DFT results

According to DFT-r2SCAN, hcp Ru(11-20) with 7.5 F atoms per nm², deposited at random and annealed (mean of 2 samples, 80 Å² surface cell) (remark: not checked against measurements) has a k∥-conserving fraction of electron reflection of 0.63 and a R_inter (fraction of electrons reflected into another band) of 0.51.
According to DFT-r2SCAN, bcc Mo(110) with a single C adatom per supercell (112 Å² surface cell) (remark: not checked against measurements) has a k∥-conserving fraction of electron reflection of 0.71 and a R_inter (fraction of electrons reflected into another band) of 0.22.
According to DFT-r2SCAN, fcc iridium (111) surface with one adsorbed silicon atom per cell (102 Å² surface cell) (remark: not checked against measurements) has a k∥-conserving fraction of electron reflection of 0.66 and a R_inter (fraction of electrons reflected into another band) of 0.42.